Q: What does optB88-vdW//r2SCAN+rVV10 give for the reaction BuCHCH2 → C6H12(CH3)* (in which the surface's Si-C bond parts, with what it took from the surface in brackets; BuCHCH2 = 1-hexene) on methylated amorphous SiO2 (a model of SiOCH), with 2.8 Si-CH3 and 1.4 OH per nm² (1.45 nm² cell) (remark: r2SCAN+rVV10 missed its lab check on barriers; one patch of a glass that a learned potential made; the slab may have a lower form)?
A: The activation barrier from the adsorbed state is 3.64 eV and the E_TS relative to the separated reactants is 2.78 eV.

Task: estimate the RPBE//r2SCAN+rVV10 result for the etch step (*Si)SiCl3 + Cl(g) → *Si• + SiCl4(g) (Cl• breaking the last Si-Si back bond; once the site has reacted with 2 Cl2) on Si(100)-(2×1), with one Cl on each dimer atom (1.18 nm² cell) (remark: r2SCAN+rVV10 missed its lab check on barriers; includes the strain of a crowded layer; semilocal DFT tends to lower or remove radicals' barriers).
Answer: activation energy from the adsorbed state 0.48 eV